bare ZrN(100), ordered monolayer of the phosphonic acid C12H27O3P (R-PO(OH)2 → RPO3H* + ½ H2, R = dodecyl) / rev-vdW-DF2 (remark: this kind of calculation missed its lab check) / most favourable monolayer density in terms of energy per molecule (of 3.18, 3.82 and 4.77): 3.82 molecules/nm²
bare NiAl(110), ordered monolayer of the carboxylic acid C12H24O3 (R-COOH → RCOO* + ½ H2, R = 11-hydroxyundecyl) / rev-vdW-DF2 (remark: this kind of calculation missed its lab check) / packing density with the lower energy per molecule (3.46 vs. 4.33): 4.33 molecules/nm²
clean (001) surface of monoclinic WO3, ordered monolayer of the phosphonic acid C6H6F9O3P (R-PO(OH)2 → RPO3H* + H*, R = 1H,1H,2H,2H-perfluorohexyl, H* on a surface anion) / BEEF-vdW on rev-vdW-DF2 geometries (remark: this kind of calculation missed its lab check; at one density or more, protons moved, so the layer isn't quite the equation's product) / packing density with the lower energy per molecule (1.84 vs. 3.69): 1.84 molecules/nm²
bare monoclinic HfO2(001), ordered monolayer of the thiol C6H5F9S (R-SH → RS* + H*, R = 1H,1H,2H,2H-perfluorohexyl, H* on a surface anion) / rev-vdW-DF2 (remark: this kind of calculation missed its lab check; at one density or more, includes a rearrangement of the surface) / most favourable monolayer density in terms of energy per molecule (of 1.9, 2.53 and 3.79): 1.90 molecules/nm²
bare α-Al2O3(1-102), ordered monolayer of the amine C6H7N (R-NH2 → RNH2*, R = phenyl) / rev-vdW-DF2 (remark: this kind of calculation missed its lab check) / packing density with the lower energy per molecule (2.74 vs. 4.11): 2.74 molecules/nm²
bare wurtzite ZnO(10-10), ordered monolayer of the carboxylic acid C19H38O2 (R-COOH → RCOO* + H*, R = octadecyl, H* on a surface anion) / r2SCAN+rVV10 on rev-vdW-DF2 geometries (remark: this kind of calculation missed its lab check) / most favourable monolayer density in terms of energy per molecule (of 2.98, 3.98 and 4.47): 2.98 molecules/nm²
bare RuAl(110), ordered monolayer of the carboxylic acid C12H24O3 (R-COOH → RCOO* + ½ H2, R = 11-hydroxyundecyl) / rev-vdW-DF2 (remark: this kind of calculation missed its lab check; r2SCAN+rVV10's magnetism here may be an artefact) / most favourable monolayer density in terms of energy per molecule (of 3.19, 3.99 and 5.32): 5.32 molecules/nm²
clean Ir(111) single-crystal surface, ordered monolayer of the phosphonic acid C6H2F5O3P (R-PO(OH)2 → RPO3H* + ½ H2, R = pentafluorophenyl) / rev-vdW-DF2 (remark: this kind of calculation missed its lab check) / most favourable monolayer density in terms of energy per molecule (of 2.62, 3.14 and 3.93): 3.93 molecules/nm²